[PBEsol] Ge₂Si₁₀H₃, 2D form, H → F in the outermost H layer: electron affinity = 6.13 eV
[r²SCAN] Al₃CuCo₃Ru in P4mm, tetragonal, neutral point defect Ru_Al (next to 8 Al, 4 Co, 1 Cu and 1 Ru), 32 atoms/cell: density of states within about 0.4 eV of the Fermi level = 0.559 states/eV per atom, spin polarisation near the Fermi level = -44.43 %, net spin moment of the cell = 19.81 μB, largest spin moment on one atom = 1.978 μB
[r²SCAN] RhAl6Ge2 in P31m, neutral Rh-on-Ge antisite, 54-atom cell: density of states within about 0.4 eV of the Fermi level = 0.247 states/eV per atom
[r²SCAN] AuNiTe₄ in P2/m, monoclinic, neutral point defect Hᵢ, 24 atoms/cell: density of states within about 0.4 eV of the Fermi level = 0.462 states/eV per atom
[r²SCAN] MnK₂GeF₆ in R3̄, rhombohedral, point defect Ag_Ge, site fraction 1/4: calculated widest gap near the Fermi level = 2.671 eV
[r²SCAN] K₂TlCsS₂ in Pmn2₁, orthorhombic (remark: doubtful: the cell and its end members may not have kept one structure): energy of mixing from CsKS and TlKS in the Pnma structure = 7.046 meV/atom
[r²SCAN] TlCaSbCl₆ in P312, trigonal: formation energy = -1.61 eV/atom
[mBEEF] ZrScTe in P4/nmm, tetragonal (remark: doubtful: it includes the strain energy of another functional's geometry): formation energy = -0.82 eV/atom
[rVV10] 6R-TaS2 in R3m, Ti substituting for Ta (site 1 of 2), 1 in 8: substitution energy = -1.01 eV
[optB88-vdW] Mg2RuGa in P63/mmc, (10-10) surface, 14.9 Å film: work function = 3.84 eV
[r²SCAN+SOC] Ca₃SiO₅ (C3S) in P6₃mc, hexagonal, point defect Ge_Si, site fraction 1/4: substitution energy = 3.77 eV
[PBEsol] purple plague (gold dialuminide) in Fm3̄m, cubic, point defect Cd_Al, site fraction 1/16: substitution energy = 0.84 eV
[PBEsol] Rh₂Sc₃ in P3̄m1, trigonal, (0001)-oriented surface, thickness t = 16.6 Å: surface energy = 1.05 J/m2
[HSE06] BaZnOS (barium zinc oxysulfide) in Pca2₁, orthorhombic, neutral point defect V_Ba, 32 atoms/cell (remark: doubtful): calculated gap between filled and empty levels = 0.401 eV
[PBEsol] SrLaAuSTe2 in Cmcm (remark: without LO-TO splitting): highest zone-center phonon = 240 cm-1
[SG4] InB₄P₅ in Cm, monoclinic: density of states within about 0.4 eV of the Fermi level = 0.089 states/eV per atom